According to r²SCAN+rVV10, orthorhombic BaSr3Ir (Cmc2_1) has a net spin moment with SOC of 0.34 μB per formula unit.
At the r²SCAN+U level, W10O29 (P2/m) shows a net spin moment with SOC of 0.19 μB per formula unit.
According to r²SCAN+rVV10, Ag2PbInBr8 (P2/m) has a net spin moment with SOC of 0.52 μB per formula unit.
According to r²SCAN+rVV10, monoclinic Ba6IrO2 (C2/c) has a net spin moment with SOC of 0.63 μB per formula unit.
At the r²SCAN+rVV10 level, rhombohedral Ba2AuAl (R3m) shows a net spin moment with SOC of 0.65 μB per formula unit.
At the r²SCAN+rVV10 level, Ca6AuN (C2/m) shows a net spin moment with SOC of 0.27 μB per formula unit.
According to r²SCAN+rVV10, rhombohedral BaCaPtAl (R3m) has a net spin moment with SOC of 0.70 μB per formula unit.